Simulation summary

NiTeSe (P3m1), on the lattice of PdTeSe
functional: HSE
density of states within about 0.2 eV of the Fermi level: 0.372 states/eV per atom
mean Fermi velocity: 5.263 10⁵ m/s

tetragonal TaTiSb (I4/mmm, no. 139), [001], [110] shear strain component = +1.8%
functional: GGA-PBEsol
density of states within about 0.2 eV of the Fermi level: 0.623 states/eV per atom
energy relative to the unstrained cell: 0.595 meV/atom
shear stress: 0.564 GPa

tetragonal CuNiZrSi2 (I-4m2, no. 119), -2.4% uniaxial strain parallel to [100]
functional: HISS
density of states within about 0.2 eV of the Fermi level: 0.180 states/eV per atom
energy relative to the unstrained cell: 5.419 meV/atom
uniaxial stress, positive in tension: -5.176 GPa

NiSnSb (R-3m)
functional: HISS+SOC
density of states within about 0.2 eV of the Fermi level: 0.391 states/eV per atom

hexagonal Ta2N (P63/mmc, no. 194)
functional: r2SCAN-L
density of states within about 0.2 eV of the Fermi level: 0.516 states/eV per atom

CaZnGe (P63/mmc), on the lattice of CaZnSi
functional: DFT-LDA
density of states within about 0.2 eV of the Fermi level: 0.194 states/eV per atom

tetragonal Zn2ZrSi (P4/mmm, no. 123)
functional: r²SCAN
density of states within about 0.2 eV of the Fermi level: 0.252 states/eV per atom
mean Fermi velocity: 8.370 10⁵ m/s
Drude plasma energy (mean over directions): 5.920 eV
Drude plasma energy (in the basal plane): 6.210 eV
Drude plasma energy (along c): 5.292 eV
resistivity times mean free path, ρλ (mean over directions): 14.15 10⁻¹⁶ Ω m²

orthorhombic In2GaZnAu4Ba2 (C222, no. 21)
functional: r²SCAN
density of states within about 0.2 eV of the Fermi level: 0.530 states/eV per atom